DFT results

| compound | symmetry | system | functional | result |
|---|---|---|---|---|
| ordered Mg0.1Cd0.1Zn0.8Se | P3m1 | +3% (10-10) biaxial strain | DFT-PBEsol | volume 24.1 Å³/atom |
| CaCo2Ge2O8 | Cc | - | DFT (r2SCAN) | largest spin moment on one atom 2.990 μB |